Calculated properties

Calculations on the Si-terminated NbSi₂(101̄2) surface with one Si atom at 1.9 Å depth replaced by Ti with rev-vdW-DF2 yield a signed vertical distance of Ti above the clean slab's top atoms of -2.01 Å, a distance of Ti from the ideal lattice position of 0.19 Å, a distance from the titanium atom to its nearest silicon neighbor of 2.62 Å, a distance from the titanium atom to its nearest niobium neighbor of 2.63 Å, an atoms-in-molecules (AIM) charge of titanium of 0.98 e and a maximum displacement of the host atoms of 0.14 Å.
Calculations on the Ti_Mo defect 1.4 Å below the Mo(100) surface with rev-vdW-DF2 yield a signed vertical distance of Ti above the clean slab's top atoms of -1.48 Å, a distance of Ti from the ideal lattice position of 0.04 Å, a distance from the titanium atom to its nearest molybdenum neighbor of 2.49 Å, an atoms-in-molecules (AIM) charge of titanium of 0.98 e and a maximum displacement of the host atoms of 0.05 Å.
With rev-vdW-DF2, we obtain for the Ti_Co defect 0.1 Å beneath the Co/Si-terminated (100) surface of CoSi a signed vertical distance of Ti above the clean slab's top atoms of 0.47 Å, a distance of Ti from the ideal lattice position of 0.53 Å, a distance from the titanium atom to its nearest silicon neighbor of 2.49 Å, a distance from the titanium atom to its nearest cobalt neighbor of 2.82 Å, an atoms-in-molecules (AIM) charge of titanium of 1.11 e and a maximum displacement of the host atoms of 0.21 Å.
With rev-vdW-DF2, we obtain for the Ti_Ni defect 4.0 Å beneath the Ni/Si-terminated (111) surface of NiSi (shortest axis b, longest axis c) a signed vertical distance of Ti above the clean slab's top atoms of -3.78 Å, a distance of Ti from the ideal lattice position of 0.30 Å, a distance from the titanium atom to its nearest silicon neighbor of 2.43 Å, a distance from the titanium atom to its nearest nickel neighbor of 2.64 Å, an atoms-in-molecules (AIM) charge of titanium of 1.08 e and a maximum displacement of the host atoms of 0.28 Å.
Calculations on Ti in place of one Ir atom 0.8 Å below the Si-terminated IrSi(011) surface (axes b < a < c) with rev-vdW-DF2 yield a signed vertical distance of Ti above the clean slab's top atoms of -0.77 Å, a distance of Ti from the ideal lattice position of 0.23 Å, a distance from the titanium atom to its nearest silicon neighbor of 2.52 Å, a distance from the titanium atom to its nearest iridium neighbor of 2.68 Å, an atoms-in-molecules (AIM) charge of titanium of 1.32 e and a maximum displacement of the host atoms of 0.32 Å.
With rev-vdW-DF2, we obtain for Ti in place of one Ir atom in the top plane of the stepped Ir(211) surface a signed vertical distance of Ti above the clean slab's top atoms of 0.04 Å, a distance of Ti from the ideal lattice position of 0.12 Å, a distance from the titanium atom to its nearest iridium neighbor of 2.59 Å, an atoms-in-molecules (AIM) charge of titanium of 1.36 e and a maximum displacement of the host atoms of 0.07 Å.
Calculations on the Ti_W defect 4.4 Å below the W(110) surface with rev-vdW-DF2 yield a signed vertical distance of Ti above the clean slab's top atoms of -4.43 Å, a distance of Ti from the ideal lattice position of 0.01 Å, a distance from the titanium atom to its nearest tungsten neighbor of 2.74 Å, an atoms-in-molecules (AIM) charge of titanium of 1.10 e and a maximum displacement of the host atoms of 0.02 Å.
Calculations on Ti in place of one Ru atom in the top plane of the stepped Ru(10-15) surface with rev-vdW-DF2 yield a signed vertical distance of Ti above the clean slab's top atoms of 0.03 Å, a distance of Ti from the ideal lattice position of 0.15 Å, a distance from the titanium atom to its nearest ruthenium neighbor of 2.55 Å, an atoms-in-molecules (AIM) charge of titanium of 1.15 e and a maximum displacement of the host atoms of 0.05 Å.